First-principles data

- diamond cubic silicon, complex of a carbon interstitial and a substitutional antimony dopant (C_i–Sb_Si), charge 0, spin 1/2, about Cs symmetry, nucleus: Si with 1 C at 1.80 Å and 3 Si at 2.33 to 2.41 Å, 3.08 Å from the atom with the most spin: HSE06 (remark: the isotropic part lacks core polarization) weakest principal silicon-29 hyperfine coupling -56.2 MHz, median-magnitude eigenvalue of A(²⁹Si) -57.0 MHz, ²⁹Si HF tensor principal value A_ii (largest in magnitude) -61.2 MHz
- zinc blende Si0.5Ge0.5, complex of a silicon vacancy and a substitutional phosphorus impurity at the germanium site (V_Si–P_Ge), an ordered alloy, charge 0, spin 1/2, about Cs symmetry, nucleus: Si with 4 Ge at 2.39 to 2.43 Å, 5.91 Å from the atom with the most spin, mean of 2 alike: HSE06 (remark: the isotropic part lacks core polarization) weakest principal silicon-29 hyperfine coupling -15.7 MHz, median-magnitude eigenvalue of A(²⁹Si) -16.0 MHz, ²⁹Si HF tensor principal value A_ii (largest in magnitude) -28.0 MHz
- 4H-silicon carbide, complex of a hydrogen interstitial and a substitutional chlorine impurity at the carbon site (H_i–Cl_C), 4H polytype, charge -1, spin 1/2, on the hexagonal site of C, about C1 symmetry, nucleus: Si with 4 C at 1.89 to 1.91 Å and 1 Si at 2.64 Å, 2.64 Å from the atom with the most spin: HSE06 (remark: rough, as it's sensitive to the k-mesh; the isotropic part lacks core polarization) weakest principal silicon-29 hyperfine coupling -0.33 MHz, median-magnitude eigenvalue of A(²⁹Si) -0.60 MHz, ²⁹Si HF tensor principal value A_ii (largest in magnitude) -5.40 MHz
- alpha-quartz silicon dioxide, complex of the oxygen self-interstitial and the oxygen self-interstitial (O_i–O_i), charge +1, spin 1/2, about C2 symmetry, nucleus: Si with 4 O at 1.60 to 1.64 Å, 2.75 Å from the atom with the most spin, mean of 2 alike: HSE06 (remark: the isotropic part lacks core polarization) weakest principal silicon-29 hyperfine coupling 0.04 MHz, median-magnitude eigenvalue of A(²⁹Si) 0.08 MHz, ²⁹Si HF tensor principal value A_ii (largest in magnitude) -1.53 MHz
- β-silicon nitride, complex of a nitrogen vacancy and a substitutional carbon impurity at the nitrogen site (V_N–C_N), charge +1, spin 1/2, on the N site with 3 Si at a mean 1.74 Å and the N site with 3 Si at a mean 1.74 Å, about C1 symmetry, nucleus: Si with 3 N at 1.73 to 1.75 Å and 1 C at 1.85 Å, 1.85 Å from the atom with the most spin: HSE06 (remark: this charge is never the stable one; the isotropic part lacks core polarization) weakest principal silicon-29 hyperfine coupling 33.7 MHz, median-magnitude eigenvalue of A(²⁹Si) 35.8 MHz, ²⁹Si HF tensor principal value A_ii (largest in magnitude) 37.4 MHz
- sinoite (disilicon dinitride oxide), substitutional titanium impurity at the silicon site (Ti_Si), charge -2, spin 1, about C1 symmetry, nucleus: Si with 1 O at 1.64 Å and 3 N at 1.64 to 1.75 Å, 3.31 Å from the atom with the most spin: HSE06 (remark: this charge is never the stable one; the ground state is unsure; the isotropic part lacks core polarization) weakest principal silicon-29 hyperfine coupling -23.6 MHz, median-magnitude eigenvalue of A(²⁹Si) -24.5 MHz, ²⁹Si HF tensor principal value A_ii (largest in magnitude) -26.6 MHz
- HfSiO4 (I41/amd), Si on Hf's site, charge +2, spin 1, about C1 symmetry, nucleus: Si with 5 O at 1.70 to 1.91 Å and 1 Si at 2.52 Å, part of the defect, 2.68 Å from the atom with the most spin: HSE06 (remark: a lower, rearranged state exists; the isotropic part lacks core polarization) weakest principal silicon-29 hyperfine coupling 0.12 MHz, median-magnitude eigenvalue of A(²⁹Si) 0.76 MHz, ²⁹Si HF tensor principal value A_ii (largest in magnitude) 1.05 MHz